FrKCl2 (R-3m, rhombohedral); r²SCAN+D3(BJ) (remark: doubtful); mh* (harmonic average over directions) 1.561 m₀
Zr8Sn3Ge (I4mm, tetragonal); PBEsol; DOS near EF (about ±0.4 eV) 0.775 states/eV per atom; maximum zone-centre vibrational frequency of the computational cell 240.3 cm^-1; E_mix (ref. Zr2Ge and Zr2Sn, both P4/nmm) 15.12 meV atom⁻¹